{"compound": "RuPtAgAl", "space_group": "F-43m", "method": "HSE", "density of states within about 0.2 eV of the Fermi level [states/eV per atom]": 0.518, "spin polarisation near the Fermi level [%]": -44.66, "largest spin moment on one atom [μB]": 1.762}
{"compound": "Mg3S2Se", "space_group": "P63mc", "system": "at 2 GPa", "method": "GW (G₀W₀@r²SCAN)", "calculated band gap [eV]": 4.95}
{"compound": "Fe3CoMn2", "space_group": "C2/m", "method": "GGA-PBEsol", "remark": "doubtful", "bulk modulus [GPa]": 206}
{"compound": "Pd7Co", "space_group": "I4/mmm, No. 139", "method": "PBEsol+DMFT", "largest lasting moment of a d shell in the paramagnet [μB]": 1.917, "largest instantaneous moment of a d shell [μB]": 2.014}
{"compound": "ScPtCuAl", "space_group": "F-43m", "method": "MACE-MPA-0 (machine-learned potential)", "volume [Å³/atom]": 15.6}
{"compound": "Fe2TiSr3O9", "space_group": "P4/mmm, No. 123", "method": "r²SCAN", "net magnetic moment [μB/atom]": 0.53}
{"compound": "Fe5Si", "space_group": "P4/mmm, No. 123", "method": "LDA", "density of states within about 0.2 eV of the Fermi level [states/eV per atom]": 0.919, "spin polarisation near the Fermi level [%]": -30.34, "largest spin moment on one atom [μB]": 2.474}
{"compound": "Ga2CuSbSe2", "space_group": "I-4m2, No. 119", "method": "GGA-PBEsol", "volume [Å³/atom]": 23.9}